MACE-MPA-0 (machine-learned potential) predicts that tetragonal Al3PAs2 (I-4m2) has a formation energy from the elements of -0.5 eV per atom.

MACE-MPA-0 (machine-learned potential) gives a 2D sheet of MoTe2 (remark: doubtful: it includes the strain energy of another functional's geometry) a formation energy from the elements of -0.3 eV per atom.

PBE gives tetragonal ordered NiGa0.5Al0.5 (P4/mmm) a formation energy from the elements of -0.5 eV per atom.

SevenNet-0 (machine-learned potential) gives monoclinic Sn2NiCoCu4 (C2/m) (m/n superlattice, m = 2, n = 2) a formation energy from the elements of 0.0 eV per atom.

r2SCAN gives orthorhombic InI (Cmcm) a formation energy from the elements of -0.7 eV per atom. In experiments on InI (Cmcm), the formation enthalpy is -116.3 kJ/mol (298 K).

MACE-MPA-0 (machine-learned potential) gives tetragonal Co2WMoTa4 (P4/nmm) (m/n superlattice, m = 2, n = 2) a formation energy from the elements of -0.1 eV per atom.

PBEsol predicts that trigonal CdZnSeTe (P3m1) (m/n superlattice, m = 2, n = 2) has a formation energy from the elements of -0.5 eV per atom.

PBE+D3(BJ) gives ZnSnO2 (P4mm) (1 + 1 superlattice) a formation energy from the elements of -1.2 eV per atom.

PBEsol gives rhombohedral Ta2N (R-3m) a formation energy from the elements of -0.9 eV per atom. When Ta2N (hexagonal L'3, P63/mmc) is measured, the formation enthalpy is -64.7 kcal/mol (298 K).

PBE predicts that KAgTa2O6 (P4/mmm) (2 + 2 superlattice) has a formation energy from the elements of -2.3 eV per atom.

LDA gives a sheet of SnS2 (remark: doubtful: it includes the strain energy of another functional's geometry) a formation energy from the elements of -0.5 eV per atom.

PBEsol gives tetragonal BiLa2 (I4/mmm) a formation energy from the elements of -0.8 eV per atom.

PBEsol predicts that monoclinic SnMg2GeO6 (Cm) (m/n superlattice, m = 1, n = 1) has a formation energy from the elements of -2.1 eV per atom.

BLYP predicts that hexagonal Y2AuAgO4 (P-6m2) (remark: doubtful: it includes the strain energy of another functional's geometry) has a formation energy from the elements of -2.4 eV per atom.

PBE gives PtRuNi2Si2Ge2 (Pm) (1 + 1 superlattice) a formation energy from the elements of -0.4 eV per atom.

PET-OMAD-S (machine-learned potential) gives trigonal ordered Sc0.5In0.5N (P3m1) (m/n superlattice, m = 1, n = 1) a formation energy from the elements of -0.9 eV per atom.

PET-OMAD-S (machine-learned potential) predicts that monoclinic PtPdGeSi (Pm) (m/n superlattice, m = 1, n = 1) has a formation energy from the elements of -0.6 eV per atom.

PBEsol predicts that monoclinic Zr4CN3 (C2/m) has a formation energy from the elements of -1.7 eV per atom.

PBE gives Be8Cu2MgCd (P-4m2) (1 + 1 superlattice) a formation energy from the elements of 0.0 eV per atom.

MACE-MPA-0 (machine-learned potential) predicts that monoclinic ordered Mg0.5Cd0.5O (Cm) has a formation energy from the elements of -1.9 eV per atom.

LDA predicts that cubic Zn3LiNaTe4 (P-43m) (m/n superlattice, m = 1, n = 1) has a formation energy from the elements of -0.5 eV per atom.

PET-OMAD-S (machine-learned potential) gives ScAg2Mg (Fm-3m) a formation energy from the elements of -0.3 eV per atom.

PW91 predicts that tetragonal SnZnCu2Se2S2 (P-4) (m/n superlattice, m = 2, n = 2) has a formation energy from the elements of -0.4 eV per atom.

PBE gives monoclinic NiCoGeSi (P21/m) (m/n superlattice, m = 1, n = 1) a formation energy from the elements of -0.4 eV per atom.

PET-OMAD-S (machine-learned potential) predicts that orthorhombic Ga2Al2Ba (Fmmm) (m/n superlattice, m = 3, n = 3) has a formation energy from the elements of -0.3 eV per atom.

PBEsol predicts that PbSnSSe (R3m) has a formation energy from the elements of -0.5 eV per atom.

r2SCAN+D3(BJ) predicts that Zn2SSe (P3m1) (remark: doubtful: it includes the strain energy of another functional's geometry) has a formation energy from the elements of -0.9 eV per atom.

LDA predicts that trigonal GaIn3Te2Se2 (P3m1) (remark: doubtful: it includes the strain energy of another functional's geometry) has a formation energy from the elements of -0.3 eV per atom.

rev-vdW-DF2 gives monoclinic SnGe3Te2Se2 (Pm) a formation energy from the elements of -0.2 eV per atom.

r2SCAN predicts that orthorhombic SnCsClI2 (Pmmm) (remark: doubtful: it includes the strain energy of another functional's geometry) has a formation energy from the elements of -1.3 eV per atom.

MACE-MPA-0 (machine-learned potential) predicts that monoclinic NiPdSiGe (P21) (m/n superlattice, m = 2, n = 2) has a formation energy from the elements of -0.4 eV per atom.

PBE gives cubic Laves phase Zn2Hf (remark: doubtful: it includes the strain energy of another functional's geometry) a formation energy from the elements of -0.2 eV per atom.